DFT results

Crystal  System  Theory  Zero-point vibrational contribution to the activation energy out of the adsorbed precursor state [eV]  Zero-point vibrational energy (ZPVE) correction to the TS energy, relative to the separated reactants [eV]  ΔZPE_ads before reaction [eV]  ΔZPE of reaction (separated reactants → product) [eV]
Si(110) with H termination away from the reaction site  reaction AsH3(g) → AsH2* + H* (dissociative adsorption) at two bonded surface atoms (bare Si and bare Si), 1.25 nm² simulation cell  r2SCAN+rVV10  -0.10  -0.02  0.08  0.07